formula & symmetry & functional & remark & formation energy [eV per atom] & expt. \\
\hline
Hf$_{3}$Ti$_{2}$In & Cmmm, orthorhombic & r²SCAN+rVV10 & - & -0.09 & - \\
ordered Mg$_{0.5}$Zn$_{0.5}$KHF$_{2}$ & I4/mmm, tetragonal & PET-MAD-S 1.6 (machine-learned potential) & - & -2.27 & - \\
KAg$_{2}$PTe$_{4}$ & I$\bar{4}$2m, tetragonal & DFT (LDA) & doubtful: it includes the strain energy of another functional's geometry & -0.10 & - \\
L10 MnRh & P4/mmm & DFT (r2SCAN) & - & -0.43 & - \\
CaMgTl$_{2}$BrCl$_{5}$ & P1, triclinic & DFT (PBEsol) & - & -1.68 & - \\
TiPt$_{3}$S$_{8}$ & P$\bar{3}$m1, trigonal & HSE06+D3(BJ) & - & -0.77 & - \\
La$_{2}$YTl$_{3}$Se$_{6}$ & C2/m, monoclinic & MS-B86bl & doubtful: it includes the strain energy of another functional's geometry & -1.43 & - \\
Mg$_{2}$ScGe & P4/mmm, tetragonal & MS0 & - & -0.36 & - \\
WTa$_{2}$Al & P4$_{2}$/mmc, tetragonal & r²SCAN-L & - & -0.11 & - \\
LiLaSTe & P3m1, trigonal & MACE-MPA-0 (machine-learned potential) & - & -1.65 & - \\
Zr$_{3}$Mg & Pmmm, orthorhombic & DFT (PBEsol) & - & 0.03 & - \\
Sb3GaS4Te2 & Cm & DFT (r2SCAN) & - & -0.19 & - \\
ordered In$_{0.4}$Al$_{0.6}$P$_{0.8}$As$_{0.2}$ & Imm2, orthorhombic & r²SCAN+D3(BJ) & - & -0.56 & - \\
BaZnGa & C2/m, monoclinic & DFT (PBEsol) & - & -0.34 & - \\
KHBr$_{2}$ & R$\bar{3}$m, rhombohedral & vdW-DF-cx & - & -1.29 & - \\
ordered La$_{2}$S$_{2}$Te$_{0.5}$Se$_{0.5}$ & C2/m, monoclinic & SCAN+rVV10 & - & -2.32 & - \\
CsBe4P3 & P4/mmm & PET-OMat-S (machine-learned potential) & - & -0.39 & - \\
ordered Cs$_{0.5}$Rb$_{0.5}$Br$_{0.75}$I$_{0.25}$ & Cmmm, orthorhombic & PET-OMAD-S (machine-learned potential) & - & -1.80 & - \\
ZrRhPdAl & F-43m & hybrid DFT (HSE06) & doubtful: it includes the strain energy of another functional's geometry & -1.03 & - \\
Ba$_{2}$Sn$_{3}$PbO$_{6}$ & P1, triclinic & DFT (PBEsol) & - & -1.82 & - \\
Ru$_{2}$Ga$_{2}$Ge & P$\bar{3}$m1, trigonal & r²SCAN+D3(BJ)-ATM & - & -0.22 & - \\
Hf$_{2}$Ru$_{3}$Ni & R$\bar{3}$m, rhombohedral & LAK & doubtful: it includes the strain energy of another functional's geometry & -0.38 & - \\
Sr$_{2}$BiTaO$_{6}$ & R$\bar{3}$, rhombohedral & DFT (r2SCAN) & - & -2.75 & - \\
ReTiMo$_{2}$Te$_{8}$ & Pmm2, orthorhombic & DFT (LDA) & doubtful: it includes the strain energy of another functional's geometry & -0.23 & - \\
ZrSn$_{2}$S$_{4}$Se$_{2}$ & Cm, monoclinic & rVV10 & - & -0.78 & - \\
IrRhIn$_{2}$ & P4/mmm, tetragonal & SevenNet-0 (machine-learned potential) & - & -0.27 & - \\
CsAgTe & P4/nmm, tetragonal & DFT (PBEsol) & - & -0.60 & - \\
K$_{2}$SrGeCl$_{6}$ & R3, rhombohedral & MACE-MPA-0 (machine-learned potential) & - & -1.88 & - \\
ordered Sr$_{1.5}$Ca$_{0.5}$Pt$_{2}$Ga & C2, monoclinic & r²SCAN+SOC & - & -0.91 & - \\
PbC$_{2}$O$_{4}$ & C2/c, monoclinic & r²SCAN+rVV10 & - & -1.34 & PbC2O4 (P-1): formation enthalpy = -851.4 kJ/mol (298 K) \\
AuFeI$_{4}$ & I$\bar{4}$, tetragonal & MACE-MPA-0 (machine-learned potential) & not the ground state & -0.29 & - \\
Pb4Cd2SnTe7 & R3m & AM05 & doubtful: it includes the strain energy of another functional's geometry & -0.32 & - \\